Calculated properties

Task: estimate the optPBE-vdW result for B substituting for C (site 1 of 2) in GeSiC [Cm] (1 in 12).
Answer: density of states within about 0.4 eV of the Fermi level 0.102 states/eV per atom

Q: What does DFT (PBEsol) give for orthorhombic Sr5CaZn6 [Cmmm]?
A: The density of states within about 0.4 eV of the Fermi level is 0.692 states/eV per atom, the shear modulus (Hill average) is 20.35 GPa, the Young's modulus (Hill average) is 49.80 GPa, the Poisson's ratio (Hill average) is 0.224, the longitudinal speed of sound in a polycrystal is 3.596 km/s and the transverse speed of sound in a polycrystal is 2.145 km/s.